Formula & Space group & System & Theory & D(E) averaged from about 0.4 eV below to about 0.4 eV above E$_{F}$ [states/eV per atom] \\
\hline
SrPdAgGe2 & I-4m2 & Sb substituting for Ge, 1 in 10 & DFT-PBEsol & 0.424 \\
cubic nickel sulfarsenide & P2$_{1}$3 & neutral $\mathrm{S_{Ni}}$ defect, 24-atom cell & DFT (LDA) & 0.479 \\
tetragonal NbMo$_{4}$ & I4/m & $\mathrm{Ta_{Nb}}$ defect, 1 in 5 & r²SCAN+rVV10 & 0.501 \\
A15 Mo3Al & Pm-3n & Pd substituting for Mo, 1 in 24 & DFT (r2SCAN) & 0.517 \\